Simulation summary

Crystal, System, Functional, r(Ru-P) [Å]
gaseous Ru(PMe3)⁻, "doublet, anion of: (trimethylphosphine)ruthenium", ωB97X-D3(BJ), 2.117